PBEsol predicts that neutral H_i in PbCl2-type calcium difluoride (24-atom cell, Ca-rich) has a formation energy of 3.2 eV.
HSE06 predicts that the barite-type strontium sulphate(001) surface (3.4 Å film) has a calculated smallest direct gap of 6.017 eV.
SevenNet-0 (machine-learned potential) gives CaCu8As4 (space group I4/m) a lowest optical phonon at the zone centre (negative if imaginary) of 25.40 cm⁻¹.
HSE06 gives Cu_Pt (8-fold site) in LaPt4Ga6 (space group P-6m2) (1 in 12) a substitution energy of 1.6 eV.